First-principles data

Task: estimate the PBE0-D3(BJ)//ωB97X-D3(BJ) result for the dissociation of SbOCl into SbO and Cl in the gas phase (remark: not checked against measurements).
Answer: energy required to break the bond at T = 0 K 3.44 eV

Task: estimate the PBE0-D3(BJ)//ωB97X-D3(BJ) result for the gas-phase dissociation FeCpH → FeH + Cp (remark: not checked against measurements).
Answer: energy required to break the bond at T = 0 K 3.68 eV

Task: estimate the PBE0-D3(BJ)//ωB97X-D3(BJ) result for FeO → Fe + O (gas phase) (remark: not checked against measurements).
Answer: energy required to break the bond at T = 0 K 4.13 eV

Q: What does ωB97M-V//ωB97X-D3(BJ) give for the gas-phase dissociation SnO(OH) → SnO + OH (remark: not checked against measurements)?
A: The energy required to break the bond at T = 0 K is 2.01 eV.

Q: What does B2GP-PLYP-D3(BJ)//ωB97X-D3(BJ) give for the dissociation of TiH2F2 into TiH2F and F in the gas phase (remark: not checked against measurements)?
A: The energy required to break the bond at T = 0 K is 6.09 eV.

Q: What does r2SCAN-D4//ωB97X-D3(BJ) give for the gas-phase dissociation ZrCpCl2 → ZrCl2 + Cp (remark: not checked against measurements)?
A: The energy required to break the bond at T = 0 K is 4.58 eV.

Task: estimate the CCSD(T)//ωB97X-D3(BJ) result for AuCl(C2H4) → AuCl + C2H4 (gas phase) (remark: not checked against measurements).
Answer: energy required to break the bond at T = 0 K 2.07 eV

Task: estimate the ωB97M-V//ωB97X-D3(BJ) result for the gas-phase dissociation SiF3O → SiOF2 + F (remark: not checked against measurements).
Answer: energy required to break the bond at T = 0 K 4.20 eV

Task: estimate the CCSD(T)//ωB97X-D3(BJ) result for the gas-phase dissociation BH2(SiMe3) → BH2 + SiMe3 (remark: not checked against measurements).
Answer: energy required to break the bond at T = 0 K 3.72 eV

Task: estimate the B2GP-PLYP-D3(BJ)//ωB97X-D3(BJ) result for the gas-phase dissociation NbO(OH)3 → NbO(OH)2 + OH (remark: not checked against measurements).
Answer: energy required to break the bond at T = 0 K 5.13 eV

Task: estimate the r2SCAN-D4//ωB97X-D3(BJ) result for the dissociation of RuOI into RuO and I in the gas phase (remark: not checked against measurements; a ground state's spin is unsure).
Answer: energy required to break the bond at T = 0 K 2.62 eV

Task: estimate the ωB97M-V//ωB97X-D3(BJ) result for the gas-phase dissociation SnCl4(SMe2) → SnCl3(SMe2) + Cl (remark: not checked against measurements).
Answer: energy required to break the bond at T = 0 K 3.42 eV

Task: estimate the r2SCAN-D4//ωB97X-D3(BJ) result for the dissociation of InClI2 into InI2 and Cl in the gas phase (remark: not checked against measurements).
Answer: energy required to break the bond at T = 0 K 3.55 eV

Task: estimate the r2SCAN-D4//ωB97X-D3(BJ) result for SiCl3(O2CH) → SiCl3 + O2CH (gas phase) (remark: not checked against measurements).
Answer: energy required to break the bond at T = 0 K 4.56 eV

Task: estimate the ωB97M-V//ωB97X-D3(BJ) result for the gas-phase dissociation SiCl(OMe)2 → Si(OMe)2 + Cl (remark: not checked against measurements).
Answer: energy required to break the bond at T = 0 K 2.60 eV

Task: estimate the PBE0-D3(BJ)//ωB97X-D3(BJ) result for the gas-phase dissociation ZrF4(NHMe2) → ZrF4 + HNMe2 (remark: not checked against measurements).
Answer: energy required to break the bond at T = 0 K 1.08 eV